DFT results

We ran r2SCAN+rVV10 on Cs3Te2S (P-62m) and found that its heat of formation is -1.08 eV per atom. We ran DFT (r2SCAN) on the (101̄0) PdMgGd surface (P6̄2m) and found that its surface formation energy is 1.11 J m⁻². When the (001) ScPS₄ surface (P1̄) is calculated with r2SCAN+rVV10, the surface formation energy is 0.13 J m⁻². We ran r2SCAN, against HSE06's band edges on a substitutional Cr impurity at the Si site in ZnCu₂SiTe₃S (Cm) and found that its acceptor charge transition level referenced to the VBM is 0.59 eV, its depth ΔE of the deepest defect level from the closer of E_c and E_v is 0.52 eV, its defect-related photoluminescence (PL) peak energy is 0.49 eV and its classical capture barrier is 0.64 eV. When ZrPbO₃ (I4/m) is calculated with HSEsol, the heat of formation is -2.54 eV per atom. When NaBa4Sb3O12 (Im-3m) is calculated with DFT (r2SCAN), the G is 79 GPa and the elastic modulus (E) is 194 GPa. When Mn₆Si₂B (P6̄2m) is calculated with DFT (r2SCAN), the G is 104 GPa and the elastic modulus (E) is 248 GPa. We ran hybrid DFT (HSE06) on Mg2CdS3 (Cmc21) and found that its calculated smallest direct band-gap energy E_g,dir is 3.75 eV and its calculated band gap in the presence of spin-orbit coupling is 3.73 eV. When interstitial O in Ni34Mn3O40 (I4/mmm) is calculated with r2SCAN+U, the E_b of one added O atom is -1.87 eV, the V(host + one O atom) − V(host) is 10.0 Å³, the change in total magnetic moment of the cell on adding one O atom is 0.00 Bohr magnetons and the magnitude of ΔV on incorporation of one O atom is 10.05 Å³. We ran r2SCAN+rVV10 on Pd₁₅P₂ (R3̄) and found that its net spin moment is 0.00 μB/atom. When the (010) ZnAu₃Sr₄ surface (Pmm2) (slab: large) is calculated with BEEF-vdW, on RPBE's structures, the COOH adsorption energy (BEEF-vdW) is -1.43 eV, the HCOO adsorption energy (BEEF-vdW) is -3.20 eV and the BEEF-vdW adsorption energy difference (COOH minus HCOO) is 1.77 eV. When BaSrLuBiO6 (P21) is calculated with hybrid DFT (HSE06), the calculated smallest direct band-gap energy E_g,dir is 3.67 eV and the calculated band gap in the presence of spin-orbit coupling is 3.44 eV. We ran r2SCAN+U on V₄Mn₃LaO₁₂ (Im3̄) and found that its largest site-resolved magnetic moment is 3.67 Bohr magnetons, its magnetization is 1.11 T and its magnetic energy difference ΔE = E_other − E_FM (lowest-energy other order) is 21.4 meV per magnetic atom. We ran DFT (r2SCAN) on NbBa₂O₄ (I4/mmm) and found that its largest site-resolved magnetic moment is 0.30 Bohr magnetons, its magnetization is 0.00 T, its modulus of the electron spin polarization P(E_F) is 0.00 % and its magnetic energy difference ΔE = E_other − E_FM (lowest-energy other order) is -9 meV per magnetic atom. We ran the study of a defect (r2SCAN+rVV10, against HSE06's band edges) on interstitial Al in HgCd2Te3 (Cc) and found that its formation energy of the defect with the Fermi level at mid-gap, under growth conditions that favour it is 1.85 eV and its energy to form the interstitial from its elemental reservoir at a mid-gap Fermi level is 0.91 eV. When the (331) SnNi₄Sc surface (F4̄3m) (no spin) is calculated with DFT (r2SCAN), the surface formation energy is 1.82 J m⁻².